Simulation summary

## OH-terminated amorphous SiO₂ (4.1 OH nm⁻²), tetrakis(ethylmethylamido)hafnium adsorbed on a full inhibitor layer of (dimethylamino)trimethylsilane (bound by SiMe3(NMe2) + H* → SiC3H9* + C2H7N; 2.8 per nm²), less one molecule per cell,, 1.45 nm² surface unit cell
transition-state theory on ωB97M-V//r2SCAN+rVV10 results
remark: not checked against measurements; one patch of a glass that a learned potential made; the slab has a lower form; with estimated vibrations
log10 of the rate coefficient for molecular desorption in s⁻¹ at 150 °C: 10.6
log10 of the rate coefficient for molecular desorption in s⁻¹ at 250 °C: 12.5

## bare TiN(100), bis(tert-butylimido)bis(dimethylamido)molybdenum adsorbed on a full inhibitor layer of pyridine (bound by pyridine → C5H4N* + ½ H2; 4.5 per nm²), 1.78 nm² cell
transition-state theory on optB88-vdW//r2SCAN+rVV10 results
remark: not checked against measurements; with estimated vibrations
log10 of the rate coefficient for molecular desorption in s⁻¹ at 150 °C: 9.6
log10 of the rate coefficient for molecular desorption in s⁻¹ at 250 °C: 11.5
log10 of the rate coefficient for molecular desorption in s⁻¹ at 350 °C: 12.8

## amorphous Si3N4 with 4.3 NH2 and 4.3 NH per nm², tricarbonyl(trimethylenemethane)ruthenium adsorbed on a full inhibitor layer of HCOOH (bound by HCOOH + NH2* → CHO2* + NH3; 4.3 per nm²), less one molecule per cell,, 1.16 nm² cell
transition-state theory on rev-vdW-DF2//r2SCAN+rVV10 results
remark: not checked against measurements; one patch of a glass that a learned potential made; the slab has a lower form; with estimated vibrations
log10 of the rate coefficient for molecular desorption in s⁻¹ at 150 °C: 12.5

## bare Ru(0001), H2O adsorbed on a full inhibitor layer of methoxytrimethylsilane (bound by SiMe3(OMe) → SiC4H11O* + ½ H2; 2.5 per nm²), 1.57 nm² cell
transition-state theory on r2SCAN+rVV10 results
remark: this method missed its lab check on layers' densities and losses; includes a rearrangement of the surface; some of the layer's molecules broke further as it was packed
log10 of the rate coefficient for molecular desorption in s⁻¹ at 150 °C: 12.4

## amorphous HfO2 with 6.7 OH per nm², full inhibitor layer of pyridine (bound by pyridine → pyridine*), 1.19 nm² cell, 1.7 molecules per nm²
transition-state theory on r2SCAN+rVV10 results
remark: this method missed its lab check on layers' densities and losses; one more molecule would fit; one patch of a glass that a learned potential made; this layer may not form
log10 of the rate coefficient for molecular desorption in s⁻¹ at 150 °C: 7.7
log10 of the rate coefficient for molecular desorption in s⁻¹ at 250 °C: 9.5
log10 of the rate coefficient for molecular desorption in s⁻¹ at 350 °C: 10.7
log10 of the rate coefficient for molecular desorption in s⁻¹ at 450 °C: 11.5

## Si(100)-(2×1):H with one H per dimer atom, SnCl4 adsorbed, 1.18 nm² surface unit cell
transition-state theory on r2SCAN+rVV10 results
remark: not checked against measurements
log10 of the rate coefficient for molecular desorption in s⁻¹ at 150 °C: 12.8

## clean (110) surface of tungsten, tetrakis(dimethylamido)zirconium adsorbed on a full inhibitor layer of acetic acid (bound by AcOH → C2H3O2* + ½ H2; 7.4 per nm²), 1.48 nm² surface unit cell
transition-state theory on optB88-vdW//r2SCAN+rVV10 results
remark: not checked against measurements; with estimated vibrations
log10 of the rate coefficient for molecular desorption in s⁻¹ at 150 °C: 11.0
log10 of the rate coefficient for molecular desorption in s⁻¹ at 250 °C: 12.5

## clean (111) surface of copper, bis(ethylcyclopentadienyl)ruthenium adsorbed on a full inhibitor layer of benzotriazole (bound by benzotriazole → C6H4N3* + ½ H2; 4.7 per nm²), 1.48 nm² surface unit cell
transition-state theory on r2SCAN+rVV10 results
remark: not checked against measurements; with estimated vibrations
log10 of the rate coefficient for molecular desorption in s⁻¹ at 150 °C: 12.2

## OH-terminated amorphous Al₂O₃ (7.2 OH nm⁻²), tetrakis(dimethylamido)molybdenum adsorbed on a full inhibitor layer of aniline (bound by aniline + OH* → C6H6N* + H2O; 4.5 per nm²), less one molecule per cell,, 1.11 nm² surface unit cell
transition-state theory on r2SCAN+rVV10 results
remark: not checked against measurements; one patch of a glass that a learned potential made; the slab has a lower form; with estimated vibrations
log10 of the rate coefficient for molecular desorption in s⁻¹ at 150 °C: 11.8

## AlN(0001), with NH2 on three in four of the top Al atoms and NH3 on the rest, carrying the product of Mo(CO)6 → Mo(CO)5* + CO, H2 adsorbed, 1.00 nm² surface unit cell
transition-state theory on rev-vdW-DF2//r2SCAN+rVV10 results
remark: not checked against measurements; the polar slab has an unscreened field
log10 of the rate coefficient for molecular desorption in s⁻¹ at 150 °C: 11.9
log10 of the rate coefficient for molecular desorption in s⁻¹ at 250 °C: 11.9
log10 of the rate coefficient for molecular desorption in s⁻¹ at 350 °C: 11.9
log10 of the rate coefficient for molecular desorption in s⁻¹ at 450 °C: 11.9

## OH-terminated amorphous Ta₂O₅ (4.7 OH nm⁻²), tricarbonyl(trimethylenemethane)ruthenium adsorbed on a full inhibitor layer of (dimethylamino)trimethylsilane (bound by SiMe3(NMe2) + H* → SiC3H9* + C2H7N; 3.9 per nm²), less one molecule per cell,, 1.27 nm² surface unit cell
transition-state theory on HSE06-D3(BJ)//r2SCAN+rVV10 results
remark: not checked against measurements; one patch of a glass that a learned potential made; the slab has a lower form; with estimated vibrations
log10 of the rate coefficient for molecular desorption in s⁻¹ at 150 °C: 12.4